Simulation summary

With DFT (PBE), we obtain for InGaAl2O6 in R3 (+2.4% isotropic strain within the (0001) plane) an electron effective mass m* of 0.27 m_0. With SevenNet-l3i5 (machine-learned potential), we obtain for RuAl5Cu in P-6m2 (remark: without LO-TO splitting) an ω_max(Γ) of 435 1/cm. With PET-OMat-S (machine-learned potential), we obtain for KCdF3 in Pm-3m (on the lattice of KZnF3) a modulus of rigidity (Hill average) of 27.94 GPa, a polycrystalline Young's modulus (Hill) of 79.03 GPa, an elastic stiffness coefficient c11 of 297.4 GPa, an elastic stiffness coefficient c12 of 82.68 GPa, an elastic stiffness coefficient c44 of 5.86 GPa and a Poisson's ratio ν_H in the Hill approximation of 0.415. Calculations on Ni3Fe in I4/mmm (-2.4% isotropic strain within the (001) plane) with DFT (PBEsol) yield a cell parameter a of 3.401 Å, a lattice constant c of 7.162 Å, a theoretical density of 9.299 g/cc, a nearest-neighbor distance averaged over all atoms of 2.405 Å, a min. Ni–1NN distance of 2.405 Å and a largest Ni–ligand distance in the first coordination shell of 2.469 Å.